r2SCAN ΔSCF on r2SCAN+rVV10 geometries gives a Ga atom (in C2H6Ga; bonded to 2 C, and to 3 Al of the surface) of the adsorbed product of the step GaMe3 → GaMe2* + Me* on clean Al(111) surface (at a coverage of 0.91/nm²) (remark: its lab check passed, but had no case like this; its calibration, in a metal, may not carry over; the product may have lower forms) a Ga 2p3/2 binding energy (referenced to the Fermi level, calibrated to one measured line) of 1116.27 eV.
HSE06 ΔSCF on r2SCAN+rVV10 geometries predicts that a surface Ga atom (bonded to 3 As, and to O of the adsorbate; 0.5 Å below the adsorbate-free surface's top heavy atom) beside intact adsorbed O3 on clean (110)-oriented In<sub>0.5</sub>Ga<sub>0.5</sub>As surface (at a coverage of 0.69/nm²) (remark: its lab check passed, but had no case like this; the alloy is an ordered stand-in; its calibration, in a metal, may not carry over; at best metastable, as a reacted form is lower) has a Ga 2p3/2 binding energy (referenced to the vacuum level of the adsorbate-free surface, calibrated to one measured line) of 1121.30 eV.
HSE06 ΔSCF on r2SCAN+rVV10 geometries predicts that a surface Ga atom (bonded to 3 O, and to C of the adsorbate; 0.1 Å above the adsorbate-free surface's top heavy atom) beside intact adsorbed acetylacetone (enol) on adsorbate-free β-Ga<sub>2</sub>O<sub>3</sub>(010) (at a coverage of 0.73/nm²) (remark: its lab check passed, but had no case like this; the surface is metastable, as it has a lower form; its calibration, in a metal, may not carry over; at best metastable, as a reacted form is lower; a bond of the surface opens) has a Ga 2p3/2 binding energy (referenced to the vacuum level of the adsorbate-free surface, calibrated to one measured line) of 1122.82 eV.
PBEsol ΔSCF on r2SCAN+rVV10 geometries gives a surface Ga atom (bonded to 3 As, and to O of the adsorbate; 0.5 Å below the adsorbate-free surface's top heavy atom) beside reacted H2O2 (split into H2O (on Ga) and O (on As and Ga)) on bare GaAs(110) (coverage 0.74 per nm²) (remark: its lab check passed, but had no case like this; its calibration, in a metal, may not carry over; other products may be lower) a Ga 2p3/2 binding energy (referenced to the vacuum level of the adsorbate-free surface, calibrated to one measured line) of 1121.74 eV.
r2SCAN ΔSCF on r2SCAN+rVV10 geometries predicts that a surface Ga atom (bonded to 3 N, and to C of the adsorbate; 0.1 Å above the adsorbate-free surface's top heavy atom; one of 2 alike) beside reacted AlMe3 (split into CH3Al (on Ga and N) and 2 × CH3 (on Ga)) on clean (10-10)-oriented GaN surface (at a coverage of 1.01/nm²) (remark: its lab check passed, but had no case like this; its calibration, in a metal, may not carry over; other products may be lower) has a Ga 2p3/2 binding energy (referenced to the vacuum level of the adsorbate-free surface, calibrated to one measured line) of 1121.59 eV.
PBEsol ΔSCF on r2SCAN+rVV10 geometries gives a surface Ga atom (bonded to 3 O, and to N of the adsorbate; 2.6 Å below the adsorbate-free surface's top heavy atom) beside the adsorbed product of the step Hf(NMe2)3* → Hf(NMe2)2* + NMe2* (earlier: Hf(NMe2)4 dissociates at its bond to NMe2) on bare a-InGaZnO<sub>4</sub> (at a coverage of 0.86/nm²) (remark: its lab check passed, but had no case like this; one small patch, and a learned potential made the glass; its calibration, in a metal, may not carry over; the product may have lower forms) a Ga 2p3/2 binding energy (referenced to the vacuum level of the adsorbate-free surface, calibrated to one measured line) of 1123.00 eV.
r2SCAN ΔSCF on r2SCAN+rVV10 geometries gives a Ga atom (in C4H12GaN2; bonded to 2 N, and to 2 O of the surface) of the adsorbed product of the step O-H* + Ga(NMe2)3 → O-Ga(NMe2)2* + HNMe2 on monoclinic HfO<sub>2</sub>(-111) hydroxylated to 2.3 bridged and 2.3 terminal OH groups/nm² (at a coverage of 0.76/nm²) (remark: its lab check passed, but had no case like this; its calibration, in a metal, may not carry over; the product may have lower forms) a Ga 2p3/2 binding energy (referenced to the vacuum level of the adsorbate-free surface, calibrated to one measured line) of 1122.25 eV.